Computed values

Crystal & Case & Functional & Remark & Harmonic vibrational wavenumber ν̃ [cm^-1] \\
\hline
a-SiO$_2$ surface at a coverage of 4.1 OH/nm² & band of the rock of CH3 bonded to N (mixed with the bend of OH bonded to Si; the 2nd highest in wavenumber of 4 such; one mode per cell) at the reacting site after the step O-H* + O-Hf(C5H5)(NMe2)2* → (O)2Hf(C5H5)(NMe2)* + HNMe2 (earlier: HfCp(NMe2)3 binds at O-H and loses NMe2 as HNMe2), lateral cell size 1.5 nm² & PBEsol & such values missed their lab check in r2SCAN+rVV10; one small patch, and a learned potential made the glass; the product may have lower forms & 1108 \\
Si(001)-(2×1):H surface (termination intact outside the sites involved) & band of the Ge-Si stretch of SiH3 bonded to Ge (one mode per cell) at the reacting site after the step SiH3CH3(g) → SiH3* + CH3* (at neighbouring atoms of two dimers in one row (bare Ge and bare Ge)), lateral cell size 2.4 nm² & PBEsol & the product may have lower forms & 341 \\